Calculated properties

Formula  Symmetry  System  Theory  Static dielectric constant  measured
RbMgCl3  Pm-3m  -0.5% biaxial strain in the (110) plane  r2SCAN+D4  8.0  -
tetragonal potassium azide  -  -3% uniaxial strain along [100], other dimensions held  r²SCAN  5.0  unstrained KN3 (I4/mcm): static permittivity = 6.9